Calculated properties

r2SCAN+rVV10 run on a-HfO2 slab with 6.7 surface OH per nm², reaction [C6H13S]* + HfCp(NMe2)3 → NMe2* + [C6H13S]Hf(C5H5)(NMe2)2 (HfCp(NMe2)3 = (cyclopentadienyl)tris(dimethylamido)hafnium) at a full inhibitor layer of hexanethiol (bound by HexSH + OH* → C6H13S* + H2O; 4.2 per nm²), less one molecule per cell,, 1.19 nm² supercell (remark: not checked against measurements; one patch of a glass that a learned potential made) finished: reaction energy before product desorption, relative to the separated reactants = -0.85 eV, reaction energy to the fully separated products, referenced to the separated reactants = 0.04 eV